Simulation summary

O vacancy with added N near the amorphous SiO2/amorphous InGaZnO4 interface, within non-crystalline InGaZnO4, 2.2 Å from interface no. 1
functional: DFT-r2SCAN
remark: one site in one model; a metastable level in HSE06; the glass itself may hold the carrier; the same calculation in HSE06 missed its lab check
(0/-1) charge transition level above the VBM of amorphous InGaZnO4: 0.88 eV